Compound  Symmetry  Case  Method  Remark  Result
RuCp2 on bare TaC(100)  -  coverage 0.78 per nm², intact  vdW-DF2  partly dissociated, with a bond stretched by over 18%  minimum Ru-Ta distance between adsorbate Ru and surface Ta 2.81 Å
loss of one Cl atom from adsorbed RuCl2(CO)3 to the Ru(0001) surface, leaving RuCl(CO)3* and Cl*, at a CO precoverage of 7.9 per nm²  -  1.02 nm² cell  harmonic transition-state theory on RPBE//rev-vdW-DF2  may be too fast, as any rise to the separated fragments isn't counted; the reactant is unbound in this method, so this means little  log10 k_fwd (s⁻¹) at 200 °C 10.1; log10 k_fwd (s⁻¹) at 300 °C 10.5; log10 k_fwd (s⁻¹) at 400 °C 10.8
V_O with added N near the a-HfO2/a-Al2O3 interface  -  0.1 Å into the amorphous Al2O3 from interface 1  HISS  one site in one model; the defect moves or rebonds away from this site; a lower structure may be missing; a nearby site is lower; a lower state of another sort isn't counted; includes a wider rearrangement of the stack; an unsure charge correction; its depth differs with its charge; not checked against measurements  detachment energy of nitrogen as a free atom when the Fermi level lies at the valence band edge of amorphous HfO2 6.35 eV
a-In-Zn-O (cation ratio In:Zn = 5:1)  -  O atom (bonded to 2 In and 1 Zn at 1.92 to 2.09 Å), defect-free, quenched sample 6  HSE06 on r²SCAN geometries  such values missed their lab check; a learned potential made the glass  C_Q (e²qQ/h) of ¹⁷O 4.99 MHz
α-quartz silicon(IV) oxide  -  Cu(i)-Zr(Si) complex, charge +2, spin 1/2, about C1 symmetry, nucleus: O with 2 Si at 1.64 to 1.66 Å and 1 Cu at 2.28 Å, 2.28 Å from the atom with the most spin  r²SCAN on HSE06 geometries  in a test radical the isotropic part was over 25% off the all-electron value  a_iso(¹⁷O) -18.3 MHz; electron–nuclear dipolar coupling constant T for ¹⁷O (A∥ = A_iso + 2T) -6.55 MHz
monoclinic HfO2  P21/c  Sc on Hf's site next to Si on Hf's site, charge 0, spin 1/2, about C1 symmetry, nucleus: Sc with 6 O at 2.05 to 2.27 Å, part of the defect, 3.04 Å from the atom with the most spin  PBEsol on HSE06 geometries  transition-metal guests' couplings missed their lab check; a lower, rearranged state exists  a_iso(⁴⁵Sc) 1.04 MHz; anisotropic hyperfine constant b of ⁴⁵Sc (A∥ = a + 2b) 0.91 MHz
cubic gallium monoarsenide  -  point defect N(i), in its lowest form at each charge  DD-r²SCAN  -  lowest principal value of the force dipole tensor at defect charge q = -1, Fermi level at the top of the valence band (positive when it dilates the crystal) -0.5 eV; middle principal elastic dipole moment at charge -1, Fermi level at VBM (sign convention: positive expands the crystal) 4.2 eV; maximum eigenvalue of the elastic dipole tensor P_ij for q = -1 and E_F = E_VBM (positive = expansive) 11.4 eV
a-In-Zn-O (cation ratio In:Zn = 1:3)  -  O atom (bonded to 2 In and 2 Zn; 2.97 Å from the defect) at an O vacancy holding one H (charge -1; as H on metal; the missing O was bonded to 1 In and 3 Zn; nearest metals In at 1.5 Å, Zn at 1.8 Å, Zn at 1.9 Å, Zn at 2.2 Å and In at 3.3 Å)  r2SCAN  not checked against measurements; a learned potential made the glass; it may ionize in a larger cell; metals trap two of the electrons, and in HSE06 such forms are almost never as stable as charge +1; without the cell's charged background, about 0.2 eV higher per unit of positive charge; with the core hole its sign may differ  O 1s binding energy shift in the initial-state approximation, relative to the O mean in the pristine film 0.41 eV; initial-state O 1s core-level binding energy shift relative to the same atom in the defect-free structure -0.04 eV
antiferrodistortive strontium titanium trioxide  -  point defect Cd(Ti), net spin 1 μB at charge -1 and 0 μB at charge -2  HISS  one charge is never the lowest (negative U); depends on the cell's size; may include a distortion of the host itself; from an extrapolated curve; such barriers missed their lab check, and real ones can be far lower  Marcus-theory energy barrier to electron capture, initial charge -1 0.46 eV; classical thermal barrier for hole capture from the 1D configuration-coordinate model, starting charge state -2 0.08 eV; nonradiative hole capture barrier in the Marcus approximation, charge state -2 before capture 0.09 eV
MoC  P-6m2  Cd migration by the vacancy mechanism, on C's site, paired with a vacancy of C  r2SCAN  this method missed its lab check; an upper bound  diffusion activation energy at constant vacancy concentration 1.96 eV
AuAl2  Fm-3m  Ca on Al's site  r2SCAN  -  Bader charge on Ca 1.32 e; Ca magnetic moment 0 Bohr magnetons; defect relaxation volume 16.0 Å3; d_min(Ca-Au) 2.76 Å; d_min(Ca-Al) 3.10 Å
COOH adsorbed on Rh(211) precovered with 5.6 Cl per nm²  -  1.07 nm² cell  r²SCAN+rVV10//rev-vdW-DF2  the same calculation in rev-vdW-DF2 missed its lab check on clean surfaces; the layer rearranges into a higher form than its reference, and a lower one may exist; the slab's lower magnetic state isn't used  formation energy relative to H2O(g), CH4(g) and H2(g) 1.75 eV; shift in adsorption energy vs. the clean surface (positive if weaker) 0.70 eV